DFT results

compound	case	functional	remark	isotropic ⁶⁷Zn hyperfine coupling a [MHz]	axial ⁶⁷Zn hyperfine coupling b (A∥ = a + 2b) [MHz]
ZnO (zinc oxide)	Ru replacing Zn, charge 0, spin 2, about Cs symmetry, nucleus: Zn with 4 O at 1.96 to 1.97 Å, 3.15 Å from the atom with the most spin, mean of 2 alike	HSE06	the isotropic part lacks core polarization	-0.98	-0.22